the elementary step CC(O)O* + * → CO₂* + C* on Mo(110) was studied in rev-vdW-DF2, where its breaking C–C bond length in the transition state equals 1.91 Å, its ν‡ (magnitude of the imaginary frequency, fixed slab) equals 465 cm⁻¹, its net adsorbate charge at the transition state from Bader analysis equals -1.84 e and its ZPE correction to the forward barrier equals -0.07 eV.